At the r2SCAN molecular dynamics level, the recoil ejection of Cl from the surface of amorphous InGaZnO₄ loaded with 1.7 nm⁻² HCl, starting from the bare surface (kick along the outward normal to the Cl atom, which has 1 Cl-Ga bond to the surface and lies 0.61 Å below the highest atom, 1.16 nm² cell at 0 K, one trajectory after a recoil of 5.158 eV) (remark: a learned potential made the glass) shows a kinetic energy of the Cl along the normal (at 10.3 fs) of 4.31 eV, a kinetic energy of the Cl along the normal (at 20.8 fs) of 3.22 eV, a kinetic energy of the Cl along the normal (at 34.3 fs) of 2.24 eV, a kinetic energy of the Cl along the normal (at 50.8 fs) of 1.50 eV, a kinetic energy of the Cl along the normal (at 68.8 fs) of 1.12 eV and a kinetic energy of the Cl along the normal (at 91.3 fs) of 0.85 eV.

At the r2SCAN molecular dynamics level, the recoil ejection of Cl from the surface of reconstructed a-Al₂O₃ surface with OH, further modified with 3.6 HCl per nm² (kick along the outward normal to the Cl atom, which has no covalent bonds to the surface and is outermost, 1.11 nm² cell at 0 K, one trajectory after a recoil of 6.957 eV) (remark: a learned potential made the glass) shows a kinetic energy of the Cl along the normal (at 8.68 fs) of 6.60 eV, a kinetic energy of the Cl along the normal (at 17.68 fs) of 5.93 eV, a kinetic energy of the Cl along the normal (at 26.68 fs) of 5.26 eV, a kinetic energy of the Cl along the normal (at 35.68 fs) of 4.67 eV, a kinetic energy of the Cl along the normal (at 46.18 fs) of 4.07 eV and a kinetic energy of the Cl along the normal (at 56.68 fs) of 3.55 eV.

At the r2SCAN molecular dynamics level, the recoil ejection of Cl from the surface of clean Ge(100)-p(2×2) buckled-dimer surface after addition of 4.7 Cl atoms per nm² (kick along the outward normal to the Cl atom, which has 1 Cl-Ge bond to the surface and is outermost, 1.28 nm² cell at 0 K, one trajectory after a recoil of 4.054 eV) shows a kinetic energy of the Cl along the normal (at 13.15 fs) of 3.02 eV, a kinetic energy of the Cl along the normal (at 25.11 fs) of 2.04 eV, a kinetic energy of the Cl along the normal (at 43.21 fs) of 1.13 eV, a kinetic energy of the Cl along the normal (at 67.1 fs) of 0.65 eV and a kinetic energy of the Cl along the normal (at 93.89 fs) of 0.44 eV.

At the r2SCAN molecular dynamics level, the recoil ejection of Cl from the surface of Cl/Mo(110) at a coverage of 7.2 atoms/nm² (kick along the outward normal to the Cl atom, which has 3 Cl-Mo bonds to the surface and is outermost, 0.84 nm² cell at 0 K, one trajectory after a recoil of 4.51 eV) (remark: the fragment may still share charge with the slab where its flight was stopped) shows a kinetic energy of the Cl along the normal (at 10.47 fs) of 3.89 eV, a kinetic energy of the Cl along the normal (at 22.95 fs) of 2.87 eV, a kinetic energy of the Cl along the normal (at 37.62 fs) of 2.03 eV, a kinetic energy of the Cl along the normal (at 51.96 fs) of 1.52 eV, a kinetic energy of the Cl along the normal (at 71.99 fs) of 1.12 eV and a kinetic energy of the Cl along the normal (at 94.9 fs) of 0.89 eV.